DFT results

compound  symmetry  case  functional  result
Be₄AgCu₅  P4mm  -  r²SCAN  mean atomic volume 11 Å^3/atom
IrTe₃  P2₁/c  gap: HSE06, wavelength: 365, period: 100, width: 30, height: 150  Meep, on r²SCAN+rVV10 with the gap of HSE06  extinction ratio of the wire grid at 365 nm 46.9 dB; WGP transmission T (λ = 365 nm) 61 %